DFT results

MgV3O4F4 (Pm) by MS-B86bl => calculated E_gap (HOMO-LUMO) 0.089 eV
orthorhombic hafnium titanate (HfTiO₄) (Pnc2) by HSE12 => calculated max. energy gap near EF 5.385 eV, calculated E_gap (HOMO-LUMO) 5.385 eV; vs observed: HfTiO4 (orthorhombic, Pbcn): optical gap 3.42 eV (nanostructure, nanocrystalline sputtered film, allowed indirect transition, optical transmission)
monoclinic Hg₅SSeTe₃ (Cm), neutral mercury monovacancy (next to 4 Te), cell size N_atoms = 30 by LDA (remark: doubtful) => net spin magnetic moment per cell 0.001 μ_B
Mg4Ag3Ge (R-3m) by SevenNet-l3i5 (machine-learned potential) => bulk elastic modulus 64 GPa
VS (Pnma), (110) surface, 4.1 Å film by r2SCAN => calculated energy gap 0.00 eV
hexagonal titanium disulfide (TiS₂) (P6₃mc), two-dimensional (2D) nanosheet, 5-layer stack by rVV10 => cleavage energy 0.42 J/m²
rhombohedral IGZO (InGaZnO₄) (R3m), mercury at the indium position, substitution level 1/4 by r²SCAN+D4 => net spin magnetic moment per cell 1 μ_B, largest on-site spin moment 0.178 μ_B
monoclinic CuAg₃Cd₂Ge₂S₄Se₄ (C2) by HSE06 => calculated energy gap 1.18 eV